{"compound": "slab model of the orthorhombic Pca21 ZrO2 (011) surface (free-standing, 8 cation layers)", "system": "polar c axis, OH⁻ groups added to the positive face and H⁺ ions to the negative face, 2 of each per 38 Å² surface cell", "method": "PBEsol on r²SCAN+rVV10 geometries", "remark": "not checked against measurements; includes the effect of the field from its faces' net charge; rough, as the bare film leaves this phase", "reaction energy relative to the bare film per pair of charges added to the surfaces, with uptake of H2O (negative if favorable) [eV]": -0.677}
{"compound": "slab model of the orthorhombic Pca21 Hf0.5Zr0.5O2 (001) surface (free-standing, 6 cation layers)", "system": "c is the polar axis, cation planes alternate between Hf and Zr, top and bottom surfaces each gain 2 H2O per cell (26 Å²), face names follow the as-cut polarization", "method": "one-shot HSE06 on r²SCAN+rVV10 orbitals and geometries", "remark": "the same calculation in r2SCAN+rVV10 missed its lab check; the film left that phase as it relaxed, and what it became depends on the search; rough, as the bare film leaves this phase", "total-energy change on adsorption per H2O added to the pristine slab (negative if stabilizing) [eV]": -1.270}
{"compound": "a free-standing (110) film of 8 cation layers cut from cubic (Fm-3m) HfO2", "system": "with 3 H2O taken up on each face per 36 Å² cell", "method": "r²SCAN+rVV10", "remark": "this method missed its lab check; the film left that phase as it relaxed, and what it became depends on the search; rough, as the bare film leaves this phase", "total-energy change on adsorption per H2O added to the pristine slab (negative if stabilizing) [eV]": -1.806}
{"compound": "10-cation-layer free-standing (110) slab of NaCl-type MgO (Fm-3m)", "system": "2×2 lateral supercell (A = 50 Å²), top and bottom surfaces each carrying 1 NH3", "method": "r²SCAN+rVV10", "total-energy change on adsorption per NH3 added to the pristine slab (negative if stabilizing) [eV]": -2.011}
{"compound": "unsupported w-GaN(0001) film (P6_3mc, 4 cation layers)", "system": "2×2 supercell, 3 OH⁻ adsorbed on the positive surface and as many H⁺ on the negative surface per 35 Å² cell", "method": "one-shot HSE06 on r²SCAN+rVV10 orbitals and geometries", "remark": "not checked against measurements; rough, as the bare film leaves this phase", "reaction energy relative to the bare film per pair of charges added to the surfaces, with uptake of H2O (negative if favorable) [eV]": -2.886}